| Compound | Space group | System | Method | Electron work function [eV] |
|---|---|---|---|---|
| (001) AuAl surface | #129 | 10.5 Å slab | TASK | 3.81 |